Crystal	Symmetry	Method	Remark	Formation energy from the elements [eV atom⁻¹]
tetragonal YSc2AlN4	I4/mmm	vdW-DF	doubtful: it includes the strain energy of another functional's geometry	-1.8
hexagonal MgIn2GeO6	P-6m2	rSCAN	doubtful: it includes the strain energy of another functional's geometry	-1.9